Q: What does HSE06 on r2SCAN geometries give for an O atom (bonded to 1 In and 3 Zn; 3.11 Å from the defect) at interstitial H (charge -1; as H on metal; nearest metals Ga at 1.6 Å, Zn at 1.9 Å, Ga at 2.5 Å, Zn at 3.2 Å and Zn at 3.5 Å) in a-In–Ga–Zn–O with cation ratio In:Ga:Zn = 1:3:6 (remark: such values missed their lab check; a learned potential made the glass; usually not the lowest form at this charge)?
A: The quadrupole coupling C_Q of ¹⁷O is 3.60 MHz.

Q: What does LAK on r2SCAN geometries give for an O atom (neighbours Zn at 1.95 Å (which has 4 O), Zn at 1.99 Å (4 O), Zn at 2.11 Å (5 O), In at 2.16 Å (6 O); 3.24 Å from the defect) at an O vacancy holding one H (charge +1; as H on metal; the missing O was bonded to 2 In and 2 Zn; nearest metals Zn at 2.2 Å, In at 2.2 Å, Zn at 2.6 Å, Zn at 2.6 Å and In at 2.7 Å) in a-In–Ga–Zn–O with cation ratio In:Ga:Zn = 5:1:6 (remark: such values missed their lab check; a learned potential made the glass)?
A: The quadrupole coupling C_Q of ¹⁷O is 3.22 MHz and the field-gradient asymmetry η is 0.61.

Q: What does DFT-r2SCAN give for an O atom (bonded to 2 In and 1 Zn at 1.95 to 2.16 Å) in a-InZnO (In:Zn = 2:1) (defect-free quenched configuration #1) (remark: such values missed their lab check; a learned potential made the glass)?
A: The quadrupole coupling C_Q of ¹⁷O is 4.99 MHz and the field-gradient asymmetry η is 0.59.

Q: What does DFT-r2SCAN give for an O atom (bonded to 1 In, 1 Ga and 1 Zn; 3.70 Å from the defect) at interstitial H (charge -1; as a hydroxyl; nearest metals Zn at 2.4 Å, Zn at 2.5 Å, In at 2.7 Å, In at 2.8 Å and Ga at 3.2 Å) in amorphous InGaZnO4 generated with a cooling rate of 270 K/ps (remark: such values missed their lab check; a learned potential made the glass; metals trap two of the electrons, and in HSE06 such forms are almost never as stable as charge +1)?
A: The quadrupole coupling C_Q of ¹⁷O is 4.55 MHz and the field-gradient asymmetry η is 0.25.

Task: estimate the LAK on r2SCAN geometries result for an O atom (bonded to 1 In and 3 Zn; to 1 In and 2 Zn without the defect; 2.41 Å from the defect) at interstitial H (charge -1; as H on metal; nearest metals In at 1.8 Å, In at 2.0 Å, In at 2.9 Å, Zn at 3.0 Å and Zn at 3.0 Å) in a-In–Ga–Zn–O with cation ratio In:Ga:Zn = 1:1:2 (remark: such values missed their lab check; a learned potential made the glass; usually not the lowest form at this charge; includes a lasting rearrangement of the glass; the sign means little, as η is near 1).
Answer: quadrupole coupling C_Q of ¹⁷O 2.98 MHz

Task: estimate the DFT-r2SCAN result for an O atom (bonded to 4 Zn; 2.66 Å from the defect) at interstitial H (charge -1; as H on metal; nearest metals Zn at 1.7 Å, Zn at 1.8 Å, Zn at 2.2 Å, Zn at 2.7 Å and Zn at 2.9 Å) in a-In–Ga–Zn–O with cation ratio In:Ga:Zn = 1:1:4 (remark: such values missed their lab check; a learned potential made the glass; usually not the lowest form at this charge).
Answer: quadrupole coupling C_Q of ¹⁷O 0.66 MHz and field-gradient asymmetry η 0.73

Q: What does LAK on r2SCAN geometries give for an O atom (bonded to 3 Ga; 3.35 Å from the defect) at an O vacancy (charge +2; the missing O was bonded to 3 Ga; nearest metals Ga at 2.0 Å, Ga at 2.1 Å, Ga at 2.2 Å, Ga at 2.9 Å and Ga at 3.5 Å) in amorphous In-Ga-Zn oxide (In:Ga:Zn = 1:4:1) (remark: such values missed their lab check; a learned potential made the glass; includes a lasting rearrangement of the glass)?
A: The quadrupole coupling C_Q of ¹⁷O is 3.75 MHz.

Q: What does LAK on r2SCAN geometries give for an O atom (bonded to 1 In and 2 Ga at 1.85 to 2.09 Å) in a-In–Ga–Zn–O with cation ratio In:Ga:Zn = 2:2:1 (defect-free quenched configuration #5) (remark: such values missed their lab check; a learned potential made the glass)?
A: The quadrupole coupling C_Q of ¹⁷O is 5.29 MHz.

Task: estimate the DFT-r2SCAN result for an O atom (bonded to 2 In and 2 Ga; to 2 In and 1 Ga without the defect; 2.46 Å from the defect) at an O vacancy holding one H (charge -1; as H on metal; the missing O was bonded to 1 In and 2 Ga; nearest metals Ga at 1.7 Å, Ga at 1.9 Å, In at 2.0 Å, In at 3.2 Å and Ga at 3.2 Å) in a-InGaO (In:Ga = 3:1) (remark: such values missed their lab check; a learned potential made the glass; it may ionize in a larger cell; metals trap two of the electrons, and in HSE06 such forms are almost never as stable as charge +1).
Answer: quadrupole coupling C_Q of ¹⁷O -2.83 MHz and field-gradient asymmetry η 0.45

Task: estimate the DFT-r2SCAN result for an O atom (bonded to 4 In; 3.77 Å from the defect) at an O vacancy (charge +2; the missing O was bonded to 2 In and 1 Ga; nearest metals Ga at 1.8 Å, In at 2.5 Å, In at 2.6 Å, In at 2.9 Å and In at 3.4 Å) in a-InGaO (In:Ga = 2:1) (remark: such values missed their lab check; a learned potential made the glass; includes a lasting rearrangement of the glass).
Answer: quadrupole coupling C_Q of ¹⁷O 3.04 MHz and field-gradient asymmetry η 0.51

Task: estimate the LAK on r2SCAN geometries result for an O atom (bonded to 1 In, 1 Ga and 1 Zn at 1.82 to 2.23 Å) in a-In–Ga–Zn–O with cation ratio In:Ga:Zn = 4:2:3 (defect-free quenched configuration #2) (remark: such values missed their lab check; a learned potential made the glass; the sign means little, as η is near 1).
Answer: quadrupole coupling C_Q of ¹⁷O -4.49 MHz

Task: estimate the LAK on r2SCAN geometries result for an O atom (bonded to 3 In; 3.36 Å from the defect) at an O vacancy holding one H (charge -1; as H on metal; the missing O was bonded to 3 In and 1 Zn; nearest metals In at 1.7 Å, In at 2.0 Å, In at 2.3 Å, In at 3.5 Å and In at 3.9 Å) in amorphous In-Ga-Zn oxide (In:Ga:Zn = 10:1:1) (remark: such values missed their lab check; a learned potential made the glass; it may ionize in a larger cell; metals trap two of the electrons, and in HSE06 such forms are almost never as stable as charge +1).
Answer: quadrupole coupling C_Q of ¹⁷O 5.52 MHz

Q: What does DFT-r2SCAN give for an O atom (bonded to 4 In and 1 Zn; 2.93 Å from the defect) at an O vacancy holding one H (charge +1; as H on metal; the missing O was bonded to 2 In and 2 Zn; nearest metals Zn at 1.8 Å, In at 2.2 Å, Zn at 2.6 Å, In at 3.1 Å and Ga at 3.1 Å) in a-In–Ga–Zn–O with cation ratio In:Ga:Zn = 3:1:1 (remark: such values missed their lab check; a learned potential made the glass)?
A: The quadrupole coupling C_Q of ¹⁷O is 2.52 MHz and the field-gradient asymmetry η is 0.89.

Task: estimate the DFT-r2SCAN result for an O atom (bonded to 2 Ga and 1 Zn; 2.46 Å from the defect) at an O vacancy (charge +2; the missing O was bonded to 3 Ga; nearest metals Ga at 2.4 Å, Ga at 2.5 Å, Ga at 2.6 Å, Ga at 2.8 Å and Zn at 3.0 Å) in a-GaZnO (Ga:Zn = 2:1) (remark: such values missed their lab check; a learned potential made the glass; includes a lasting rearrangement of the glass).
Answer: quadrupole coupling C_Q of ¹⁷O 4.89 MHz and field-gradient asymmetry η 0.21

Task: estimate the r2SCAN with semicore states result for an O atom (bonded to 2 In and 2 Zn at 1.91 to 2.36 Å) in amorphous In-Zn oxide (In:Zn = 1:2) (defect-free, quenched sample 1) (remark: such values missed their lab check; a learned potential made the glass).
Answer: quadrupole coupling C_Q of ¹⁷O 2.27 MHz

Q: What does DFT-r2SCAN give for an O atom (bonded to 2 In, 1 Ga and 1 Zn; 3.33 Å from the defect) at an O vacancy (charge 0; the missing O was bonded to 3 In and 1 Ga; nearest metals In at 1.4 Å, Ga at 2.1 Å, In at 2.3 Å, In at 2.6 Å and Zn at 3.3 Å) in a-In–Ga–Zn–O with cation ratio In:Ga:Zn = 3:2:1 (remark: such values missed their lab check; a learned potential made the glass; it may ionize in a larger cell)?
A: The quadrupole coupling C_Q of ¹⁷O is -2.80 MHz and the field-gradient asymmetry η is 0.59.